Computed values

[HSE06] BN in F-43m, Ni on B's site, charge 0, spin 3/2, about Td symmetry, nucleus: Ni with 4 N at 1.79 Å, part of the defect and with the most spin (remark: transition-metal guests' couplings missed their lab check; much of the isotropic part may be the PAW potential's error; the orbital term is left out, and may be large): ⁶¹Ni isotropic hyperfine coupling constant a_iso = 53.9 MHz
[HISS + transition-state theory with r2SCAN prefactors] Cl occupying the oxygen site in a-In₂O₃, averaged over sites (remark: a learned potential made the glass; not checked against measurements; a lower hop is often missed; one hop doesn't show how mobile it is): log₁₀(k/s⁻¹) for the lowest-barrier Cl hop to another site, q = +1, 100 °C = -2.9, log₁₀(k/s⁻¹) for the lowest-barrier Cl hop to another site, q = +1, 250 °C = 1.8, log₁₀(k/s⁻¹) for the lowest-barrier Cl hop to another site, q = +1, 400 °C = 4.4
[HSE06 on r2SCAN geometries] a-InGaZnO (In:Ga:Zn = 3:2:1), Ga atom (bonded to 4 O; 3.81 Å from the defect) at an O vacancy (charge 0; the missing O was bonded to 2 In, 1 Ga and 1 Zn; nearest metals Zn at 1.5 Å, Ga at 1.7 Å, In at 2.2 Å, In at 2.7 Å and In at 3.2 Å) (remark: such values missed their lab check; a learned potential made the glass; the sign means little, as η is near 1): ⁷¹Ga NMR quadrupolar coupling parameter C_Q = -17.4 MHz
[r2SCAN] Ti₃SiC₂ in P6₃/mmc, #194, magnesium on the titanium site, energetically preferred site among the inequivalent ones (remark: not checked against measurements): dissolution energy of Mg with elemental bulk Mg and Ti as reference states = 2.74 eV
[r2SCAN] monoclinic HfO₂, complex formed by tin on the hafnium site and carbon on the oxygen site, oxygen site having 3 hafnium neighbours, mean distance 2.08 Å, excess of spin-up over spin-down worth 0 μB at charge +2 and 1 μB at charge +1, charge +1 relaxed to a metastable form (remark: it has rearranged away from the named sites; one charge is never the lowest (negative U); the host also self-traps holes; from an extrapolated curve; such barriers missed their lab check, and real ones can be far lower): Marcus hole-capture barrier, q = +1 = 2.08 eV
[PBEsol] Ru in P63/mmc, solute W on the (0001) surface, unreconstructed, with the B step (close-packed, with a triangular microfacet), on the vicinal (01-19) surface with terraces 10.5 Å wide on average, between A and B steps in turn, one W per 8.1 Å of step, with W in place of a step-edge Ru atom: vertical position with respect to the bulk-terminated step edge (positive upward) = -0.13 angstrom, in-plane offset Δx from the unrelaxed step edge in the step-down direction = -0.08 angstrom, closest W-Ru contact = 2.48 angstrom
[HSE06 (partly with r2SCAN force constants) + T-matrix and Boltzmann transport] beta-Si₃N₄ in P6₃/m, #176, arsenic on the nitrogen site, Wyckoff 6h N site, charge state -2, off-centre As, phonon–carrier scattering neglected, nd = 1×10²⁰ cm⁻³ (remark: the same calculation in r2SCAN missed its lab check on dopants that give free carriers; this method makes the pure crystal's conductivity far too high): mean phonon-defect scattering rate at 2 THz (mass perturbation only) = 0.80 ns⁻¹, mean phonon-defect scattering rate at 3 THz (mass perturbation only) = 11 ns⁻¹, mean phonon-defect scattering rate at 4 THz (mass perturbation only) = 77 ns⁻¹, mean phonon-defect scattering rate at 6 THz (mass perturbation only) = 110 ns⁻¹, mean phonon-defect scattering rate at 8 THz (mass perturbation only) = 73 ns⁻¹, mean phonon-defect scattering rate at 12 THz (mass perturbation only) = 58 ns⁻¹
[rev-vdW-DF2] solid Sn(C10H20NO3)(OtBu) (C10H20NO3 has SMILES CC(C)([O-])CN(CC[O-])CC(C)(C)[O-]), P21/c molecular crystal with 8 formula units in the primitive unit cell: calculated density = 1.519 g/cc, lattice constant along the unique axis = 10.378 angstrom
[HSE06] α-quartz SiO₂, complex formed by a vacant oxygen site and carbon on the silicon site, overall spin moment 0 μB when the defect charge is +2, 1 μB when it is +1, metastable arrangement when it is +2 (remark: one charge is never the lowest (negative U)): offset ΔQ of the potential energy curve minima for charge states +2 and +1 = 3.56 amu^½ Å, maximum atomic displacement between charge states +2 and +1 = 0.61 angstrom
[HSE06 on r2SCAN geometries] a-InGaZnO (In:Ga:Zn = 1:3:6), O atom (bonded to 1 In, 1 Ga and 2 Zn; 3.95 Å from the defect) at interstitial H (charge +1; as a hydroxyl; nearest metals Zn at 2.4 Å, Zn at 2.4 Å, Zn at 2.6 Å, Ga at 2.8 Å and Zn at 2.8 Å) (remark: such values missed their lab check; a learned potential made the glass; includes a lasting rearrangement of the glass): C_Q (e²qQ/h) of ¹⁷O = -4.52 MHz
[r2SCAN ΔSCF on r2SCAN+rVV10 geometries] AlN(0001) surface with 3/4 of the topmost Al atoms terminated by OH and the remaining 1/4 by H₂O, F atom (no bond to the surface; accepting 3 H bonds from O) of reacted HF (split into F (with no bond to the surface) and H (on O)), surface coverage 1.00 nm⁻² (remark: its lab check passed, but had no case like this; the slab has an unscreened polarization field; the surface is metastable, as it has a lower form; the slab's own field lowers the top's lines by roughly 0.55 eV against the substrate's; other products may be lower): F 1s core ionization energy (relative to the vacuum level of the surface with no adsorbate, calibrated using one experimental peak) = 689.23 eV
[harmonic transition-state theory on r2SCAN+rVV10//rev-vdW-DF2] elementary step SiH₃Cl* → SiH₂Cl* + H* on the Ni/Si-terminated NiSi(111) surface precovered by 1.3 iPr-amd nm⁻², 1.54 nm² cell, iPr-amd: N,N'-diisopropylacetamidinate (remark: the same calculation in rev-vdW-DF2 missed its lab check on clean surfaces' barriers; getting through the layer probably has a higher barrier; no saddle, as the path falls straight to the products): log10 of the reverse rate constant in s⁻¹ at 300 °C, per site at unit coverages = 2.1, log10 of the unblocked reaction probability per gas-surface encounter at 300 °C (no blocking by the layer) = -0.1
[r2SCAN] monoclinic Ga₂O₃, sodium on the gallium site, at the Ga site with 6 O neighbors (average distance 2.00 Å), spin moment 1 μB in the +1 charge state and 0 μB in the 0 charge state (remark: the spin is unsure; this method missed its lab check): ε(+/0) − Ev = 0.18 eV, donor ionization energy (+/0) = 2.84 eV
[rev-vdW-DF2] the reaction SiBrCH3* → CH3* + SiBr* on Si-terminated ZrSi2(021) (axes c < a < b): C-Si bond length in the transition state (breaking bond) = 2.26 angstrom, rigid-slab imaginary frequency at the first-order saddle point, given as a positive number = 213 cm^-1, net adsorbate charge at the transition state from Bader analysis = -0.54 e, zero-point energy correction to the forward activation energy = -0.04 eV
[ωB97M-V/SMD//B3LYP-D4] aqueous cleavage of the Ga-N bond of Ga(OH)₂(H₂O)-NHGa(OH)₂(H₂O) (a cluster model of GaN) by oxalic acid, 3 additional explicit waters, etchant concentration 1 mol/L, via initial coordination of the entering group to the metal (remark: this method missed its lab check; rough, as its top isn't a saddle; the metal has fewer neighbors than in many solids, so may react far more easily than its film; the metal may hold too few waters; ωB97M-V's barriers on metals are below measured ones; forms with a further bridge, which can be much lower, were left out): ΔE‡_elec(gas) contribution to ΔG‡ (25 °C) = 12.0 kJ mol⁻¹, implicit solvation contribution to the free energy barrier at 25 °C = 79.6 kJ mol⁻¹, ZPE contribution to ΔG‡ at 25 °C = -10.6 kJ mol⁻¹, thermal contribution to the activation enthalpy (excluding zero-point energy) at 25 °C = 2.0 kJ mol⁻¹, −TΔ‡S (25 °C) = -5.9 kJ mol⁻¹
[HSE06 on r2SCAN geometries] amorphous indium zinc oxide with an atomic In:Zn ratio of 1:3, In atom (bonded to 5 O; 3.52 Å from the defect) at an O vacancy with one H 3.4 Å away (charge -1; as H on metal; the missing O was bonded to 4 Zn; the metals nearest to the vacant site are In at 1.8 Å, Zn at 1.9 Å, Zn at 1.9 Å, Zn at 2.7 Å and Zn at 3.1 Å) (remark: such values missed their lab check, which had only other elements; a learned potential made the glass; it may ionize in a larger cell; metals trap two of the electrons, and in HSE06 such forms are almost never as stable as charge +1; the sign means little, as η is near 1): indium-115 quadrupolar coupling C_Q = 278 MHz
[TASK] near-interface O vacancy at the nitrided SiO₂/Si(001) interface, 2-coordinated site (all Si) in amorphous SiO₂, 4.0 Å away from interface 1 (remark: one site in one model; shallow levels aren't counted): Fermi-level-independent charge state within the band gap of Si = 0.00 e
[LAK on r2SCAN geometries] a-InGaZnO (In:Ga:Zn = 2:1:3), O atom (bonded to 2 In and 1 Ga at 1.84 to 2.17 Å), defect-free, melt-quenched sample 3 (remark: such values missed their lab check; a learned potential made the glass): C_Q (e²qQ/h) of ¹⁷O = 4.87 MHz
[r2SCAN + transition-state theory with a kT/h prefactor] Si dangling bond bonded to two Si atoms and one Ge atom near the SiO₂/strained Si₀.₇₅Ge₀.₂₅(110) interface, Si₀.₇₅Ge₀.₂₅ at the in-plane lattice constant of Si, 0.8 Å into the Si0.75Ge0.25 from interface 2, total charge +1, reaction: Si-H + H on an anion → bare Si + H2 (remark: one path at one site in one model; the H2 is bound to the site; the reactants have a lower arrangement; the same calculation in HSE06 missed its lab check): log10 kf (kf in s⁻¹, ZPE-corrected) at 125 °C = 9.2, log10 kf (kf in s⁻¹, ZPE-corrected) at 400 °C = 10.9
[G0W0@ωB97X-D3(BJ)//ωB97X-D3(BJ)] gaseous BMeCl2, name: dichloro(methyl)borane (remark: not checked against measurements): ionisation energy of occupied level 10, counted from the highest, degenerate levels grouped = 23.3 eV, ionisation energy of occupied level 11, counted from the highest, degenerate levels grouped = 25.4 eV, ionisation energy of occupied level 12, counted from the highest, degenerate levels grouped = 26.4 eV
[r2SCAN] a-In-Ga-Zn-O (In:Ga:Zn = 10:1:1) containing an O_i defect, site hosting a peroxo group at defect charge 0, one O having In neighbors at 2.23 and 2.25 Å, its partner Zn at 1.97 Å and In at 2.26 and 2.41 Å (remark: a learned potential made the glass; not checked against measurements, and a related check on crystals missed; the RPA puts such levels lower in energy; one site in one model): Ec − ε(0/2−) = 0.35 eV
[PBEsol ΔSCF on r2SCAN+rVV10 geometries] bare Si(111) reconstructed 2×2 with adatoms and rest atoms, Cl atom (bonded to Hf, and to Si of the surface) of intact adsorbed HfCl4, surface coverage 0.65 nm⁻² (remark: not checked against measurements; the real surface's full reconstruction is left out; partly dissociated, with a bond stretched by over 18%; at best metastable, as a reacted form is lower): chemical shift ΔEb of the chlorine 2p3/2 binding energy relative to chlorine bonded to hafnium in HfCl₄ vapour = -2.03 eV
[RPBE//rev-vdW-DF2] elementary step cyclo[C(CHC)CHCHCHCH]_ads → cyclo[C(CHC)CCHCHCH]_ads + H_ads at the Al-terminated Ni₂Al₃(101̄1) surface: transition-state energy relative to the adsorbed reactant = 1.34 eV
[PBEsol on r2SCAN geometries] HfN in Fm3̄m, #225, Fe solute, chemical-potential range limited by precipitation of the pure elements or by vacancies forming spontaneously, without other compounds as competing phases (remark: the same calculation in r2SCAN missed its lab check): activation energy for Hf-vacancy-mediated diffusion at equilibrium under Hf-rich conditions, referenced to the most stable site = 5.33 eV, Q (V_N mechanism, equilibrium, Hf-rich, from the most stable site) = 2.64 eV, Q (V_Hf mechanism, equilibrium, N-rich, from the most stable site) = 3.12 eV, activation energy for N-vacancy-mediated diffusion at equilibrium under N-rich conditions, referenced to the most stable site = 8.01 eV